| Compound | Symmetry | Theory | Density [g cm⁻³] | Formation energy with respect to competing phases [meV atom⁻¹] | Cohesive energy of the solid [eV atom⁻¹] | lab value |
|---|---|---|---|---|---|---|
| stannite Cu2CdSiTe4 | I-42m | r2SCAN meta-GGA | 5.78 | 10 | 3.06 | density = 5.86 g/cm³ (stannite, 300 K, X-ray) |